DFT results

a free-standing (-111) film of 6 cation layers cut from monoclinic (P21/c) ZrO2, bare, doped with 1 Sr for Zr and 1 O vacancy per 44 Å² cell, dopants in the outermost cation layer
functional: r2SCAN on r2SCAN+rVV10 geometries
remark: the same calculation in r2SCAN+rVV10 missed its lab check
segregation energy from the film's middle (negative if favorable): -2.346 eV per Sr